crystal	system	method	remark	absolute net spin population of the first-reactant fragment
transition state of the gas-phase oxygen transfer Ru(CH3)Cp(CO) + N2O → RuO(CH3)Cp(CO) + N2	on the singlet potential energy surface	ωB97X-D3(BJ)	spin-contaminated	0.47